Task: estimate the DFT (PBEsol) result for WNi3Cd2 [P4/mmm].
Answer: formation energy 0.0 eV/atom

Task: estimate the rMS-RPBEl result for trigonal ScKS2 [P-3m1, no. 164].
Answer: formation energy -1.7 eV/atom

Q: What does r2SCAN+SOC give for rhombohedral WSiC2 [R3m, no. 160]?
A: The formation energy is 0.3 eV/atom.

Q: What does DFT (PBEsol) give for hexagonal ZnHf2N [P63/mmc, no. 194]?
A: The formation energy is -1.0 eV/atom.